Calculated properties

| Crystal | System | Theory | Remark | Energy of the pre-reaction complex relative to the gas-phase molecule and the bare glass [eV] |
|---|---|---|---|---|
| amorphous Al2SiO5 | reaction Si-O + H2 → Si-H + H-O of one molecule with one Si-O bond, at one 1.57 Å bond picked for a low transition state, with the attacked Si bonded to 4 O, and the leaving O to 1 Si and 1 Al at an angle of 147° to the bond | rev-vdW-DF2 on r2SCAN+rVV10 geometries | not checked against measurements; a learned potential made the glass; the search is unsure in glasses with a metal | 0.12 |